Computed values

LuHf2NbO8 (Cmm2, orthorhombic), keeping the TiHf2NbO8 lattice by r²SCAN → calculated E_g (direct) 3.325 eV